Calculations on a C atom (in C5H7O2; bonded to 3 H and C; one of 2 alike) of reacted acetylacetone (enol) (split into C5H7O2 (on Hf) and H (on O)) on hydroxylated m-HfO$_{2}$(001) at a bridging OH coverage of 7.6 nm⁻² (coverage 0.95 per nm²) with r2SCAN on r2SCAN+rVV10 geometries (remark: other products may be lower) yield a ground-state Bader charge of C of -0.03 e, a Bader charge of C with the core hole (hole charge included) of -1.15 e, a Bader electrons gained by the adsorbate upon core-hole creation (overestimates the charge transfer) of 0.10 and a CLS_max − CLS_min for C 1s over like atoms (initial state) of 0.13 eV. With rev-vdW-DF2, we obtain for AlH$_{2}$I_ads → AlHI_ads + H_ads on aluminum-terminated theta-phase CuAl$_{2}$(001) (remark: this method missed its lab check) an activation barrier relative to the adsorbed reactant of 0.42 eV and a transition-state level on the energy profile, with the gas-phase reactant as zero of -1.50 eV. With r2SCAN+rVV10, we obtain for a shorted parallel-plate capacitor made of (0001)-oriented WZ Al$_{0.75}$Sc$_{0.25}$N and (111)-oriented, carbon-terminated TaC electrodes (8 cation planes thick, ordered alloy with zigzag chains of the rarer cation, rock-salt TaC strained to fit the film, abrupt single-domain model, at the interface that the polarization points away from) (remark: not checked against measurements) a distance between the film's outermost cation plane and the first electrode plane of 1.89 angstrom, an intralayer buckling of the electrode's 1st layer of 0.03 angstrom, a net charge of the nearer electrode half by Bader partitioning, normalised to interface area of 1.65 e/nm², a ⟨q$_{Bader}$⟩ of the film's outermost N atoms of -1.83 e and a signed distance from the film's outermost cation plane to its outermost nitrogen atom (outward positive) of 0.49 angstrom. With r2SCAN+rVV10, we obtain for SiMe3Cl adsorbed on bare Ta(110) (coverage 0.81 per nm², intact) (remark: at best metastable, as a reacted form is lower in r2SCAN+rVV10) a sum of the net atomic Bader charges over the adsorbate of -0.13 e and an adsorbate-induced work-function shift, Δφ of -1.59 eV. Calculations on the removal of one hydrogen atom from an isolated SiH$_{3}$F molecule to leave SiH$_{2}$F with PBE0-D3(BJ)//ωB97X-D3(BJ) (remark: not checked against measurements) yield a bond strength (BDE, 0 K) of 3.78 eV. With harmonic transition-state theory on r2SCAN+rVV10//rev-vdW-DF2, we obtain for the reaction RhF6* + Al* → RhF5* + AlF* on Rh(111) (remark: the same calculation in rev-vdW-DF2 missed its lab check on barriers; the energy of spin polarization is rev-vdW-DF2's; the barrier may be too low, as DFT didn't follow the whole path; a lower minimum lies just before the saddle; the slab's lower magnetic state isn't used) a base-10 logarithm of the per-site forward rate constant in s⁻¹ at 200 °C and unit coverages of 12.0, a base-10 logarithm of the per-site forward rate constant in s⁻¹ at 300 °C and unit coverages of 12.1 and a base-10 logarithm of the per-site forward rate constant in s⁻¹ at 400 °C and unit coverages of 12.2. Calculations on the (Mg$_{\mathrm{In}}$ + V$_{\mathrm{O}}$) complex in bixbyite diindium trioxide (charge +2, spin 1/2, on the In site with 6 O at a mean 2.19 Å, about C1 symmetry, nucleus: In with 5 O at 2.10 to 2.21 Å, 2.61 Å from the atom with the most spin) with PBEsol on HSE06 geometries yield a NQCC of ¹¹⁵In of -127 MHz and a site spin magnetisation (Voronoi-cell integration) of 0.000 electrons. With HSE06 on r2SCAN geometries, we obtain for ZnO (P63mc) with Ti on 2.78% of the Zn sites (1.2×10²¹ cm⁻³) (periodic array of neutral dopants, at the undoped r2SCAN lattice, no spin-orbit coupling) (remark: not checked against measurements) a doped-to-undoped band velocity ratio at the Fermi surface, corrected for supercell band folding of 1, a retained spectral weight (unfolded band, Fermi surface) of 93 %, a proportion of the band's wavefunction weight on Ti sites at E = E$_{F}$ of 3.5 % and a site-projected band weight at the Fermi surface (replaced atom, before doping) of 1.2 %. Calculations on a N$_{\mathrm{i}}$ center in wurtzite zinc monoxide (charge +2, spin 1/2, about Cs symmetry, nucleus: Zn with 3 O at 1.89 to 1.96 Å and 1 N at 1.97 Å, 1.97 Å from the atom with the most spin) with DD-PBE0 on HSE06 geometries (remark: this charge is never the stable one; the isotropic part lacks core polarization) yield a ⁶⁷Zn Fermi contact parameter a of -13.3 MHz and an axial hyperfine parameter b(⁶⁷Zn) (where A∥ = a + 2b) of 0.71 MHz. Calculations on the removal of one surface atom as AlBr3(g) on rearranged form of amorphous Al2O3 with OH, after replacing 3.6 OH per nm² by Br (1.11 nm² cell) with r2SCAN+rVV10 (remark: not checked against measurements; a rebuilt layer, which a real surface needn't reach; an upper bound; one patch of a glass that a learned potential made) yield an E$_{removal}$ (easiest site found, any ligands from the surface) of 6.16 eV. Calculations on one iridium atom on an unsupported hexagonal BN monolayer with a 21.8° tilt boundary of five- and seven-membered rings, with B-B bonds with HSE06+rVV10 on r2SCAN+rVV10 geometries (remark: not checked against measurements) yield a through-sheet diffusion barrier from above, starting at the landing site of 2.96 eV and a ΔE‡ for upward passage through the sheet, relative to the landing site on the lower face of 2.96 eV. Calculations on Ru(CH$_{2}$CHCH$_{2}$)$_{2}$* → Ru(CH$_{2}$CHCH$_{2}$)(CH$_{2}$CHCH)* + H* on Ru(0001) with optB88-vdW//rev-vdW-DF2 (remark: this method puts whole depositions too far uphill) yield a reaction energy with each species adsorbed separately of -0.54 eV. With r²SCAN, we obtain for an O atom (of a hydroxyl; neighbours Zn at 1.98 Å (which has 4 O), Zn at 2.04 Å (4 O); H at 0.968 Å; 0.97 Å from the defect) at an O vacancy holding two H (charge +2; as one H on metal and a hydroxyl; the missing O was bonded to 2 Ga and 1 Zn; nearest metals Ga at 1.4 Å, Zn at 1.9 Å, Ga at 2.3 Å, Zn at 3.6 Å and Zn at 3.6 Å) in amorphous Ga-Zn oxide (Ga:Zn = 1:5) (remark: not checked against measurements; a learned potential made the glass; includes a lasting rearrangement of the glass; without the cell's charged background, about 0.2 eV higher per unit of positive charge; with the core hole its sign may differ) an O 1s binding energy shift without final-state effects, relative to the O average in the defect-free film of 0.56 eV and an initial-state oxygen 1s core-electron binding energy minus that of the same atom without the defect of 0.08 eV. With LC-ωPBE-D3(BJ)/SMD//B3LYP-D4, we obtain for the H$_{2}$O + SiH$_{2}$Br(SiH$_{3}$) reaction yielding HBr + SiH$_{2}$(OH)(SiH$_{3}$) in water (undissociated molecules at 1 mol/L in pure water, no explicit solvent) (remark: checked against only a few measurements) a Gibbs free energy change for the reaction at 25 °C of 14.2 kJ mol⁻¹. Calculations on the reaction SiHN(CH3)2* → SiN(CH3)2* + H* on Si-terminated ZrSi2(021) (axes c < a < b) with RPBE//rev-vdW-DF2 (remark: not checked against measurements) yield a reaction energy with each species adsorbed separately of -0.68 eV. With HSE06, we obtain for interstitial H atom in the vicinity of the a-HfO$_{2}$/a-Al$_{2}$O$_{3}$ interface (4.6 Å into the amorphous Al2O3 from interface 2, bonded to 1 O at charge +1, bonded to 2 Al at charge -1) (remark: one site in one model) a total spin magnetic moment (q = -1) of 0.00 μ_B, a distance from the H atom to its nearest bonded neighbor, Al, in the -1 charge state of 1.772 angstrom and an IAO charge on the hydrogen atom (q = -1) of -0.29 e. With LDA, we obtain for monoclinic (P21/c) HfO2 with N on 3.12% of the anion sites and F on 3.12% of the anion sites (stress-free, Hf32O60N2F2 cell) (remark: not checked against measurements) a minimum pseudocubic lattice parameter of 5.065 angstrom, a middle pseudocubic lattice parameter of 5.137 angstrom and a longest pseudocubic lattice constant of 5.229 angstrom. Calculations on InGaZnO4 (R3m) with W on 25% of the In sites (3.1×10²¹ cm⁻³) (crystal with Ga and Zn in separate layers, periodic array of neutral dopants, at the undoped r2SCAN lattice, no spin-orbit coupling) with HSE06 on r2SCAN geometries (remark: not checked against measurements) yield a computed bandgap of the undoped material of 2.996 eV. Calculations on Si substituting for Ti at the coherent interface of C54 TiSi2(001) with O-terminated α-quartz SiO2(0001) (one antisite atom per 0.59 nm², matched at 1:1 surface cells, rotated by 0.1°, SiO2 strained by -2.9% and -3.4%, with a the shortest axis and c the longest) with r²SCAN (remark: this method missed its lab check; an idealized interface, with no sites tried inside the SiO2; the host has moments that may be an artifact; the conductor would break within itself first; the fracture surfaces are metastable; the bare oxygen-rich face may have a lower form) yield a change in work of separation per antisite atom from the Rice–Wang model, antisite on the TiSi$_{2}$ fracture surface, negative for embrittlement of -1.52 eV and an antisite-induced change in the work of separation per area, TiSi$_{2}$ fracture surface of -0.41 J/m^2. With optB88-vdW//r2SCAN+rVV10, we obtain for the reaction O-H* + Si(nPr)Cl3 → O-Si(nPr)Cl2* + HCl (Si(nPr)Cl3 = trichloro(propyl)silane) on methylated amorphous SiO2 (a model of SiOCH), with 2.8 Si-CH3 and 1.4 OH per nm² (1.45 nm² cell) (remark: not checked against measurements; one patch of a glass that a learned potential made; the slab may have a lower form) an E(adsorbed products) − E(separated reactants) of -1.09 eV, an E(separated products) − E(separated reactants) of -0.72 eV and an energy required to desorb the gaseous product of 0.37 eV. Calculations on the gas-phase reaction TiCl3(NHtBu) → TiCl3 + NHtBu with PBE0-D3(BJ) (remark: not checked against measurements) yield a bond dissociation enthalpy, ΔH_298 of 313.4 kJ mol⁻¹ and a reaction entropy at 298 K and 1 bar of 184 J/(mol K). Calculations on adsorbed PH$_{3}$ on Cu(111) with rev-vdW-DF2 (remark: this method missed its lab check) yield an adsorption energy (negative values indicate binding) of -0.79 eV. With r2SCAN on r2SCAN+rVV10 geometries, we obtain for a surface O atom (bonded to H and Si, and to B of the adsorbate; donating an H bond to O; 0.1 Å below the adsorbate-free surface's top heavy atom) beside intact adsorbed BF3 on Si(100)-(2×1) with every dimer capped by one OH and one H, the OH groups aligned on one side of the row (coverage 0.85 per nm²) a ground-state Bader charge of O of -1.51 e and a Bader charge of O with the core hole (hole charge included) of -0.92 e. Calculations on F_i in bcc Mo at the asymmetric Σ75 GB (3 $\bar{4}$ 0)/(2 $\bar{1}$1 10), 52.2° (site ranked 1 of 129 from the most stable by a learned potential, 0.67 solute atoms per nm²) with r2SCAN + Landauer transport (remark: this method missed its lab check on pure metals' clean boundaries) yield an impurity-induced excess boundary resistance (resistance × area) of 0.020 fΩ m², an AR of 0.965 fΩ m², an electron reflection coefficient R (mean), (3 $\bar{4}$ 0) side incidence of 53.5 %, an electron reflection coefficient R (mean), (2 $\bar{1}$1 10) side incidence of 52.8 % and a Landauer–Büttiker conductance per unit area of 0.5513 ×10¹⁵ S/m².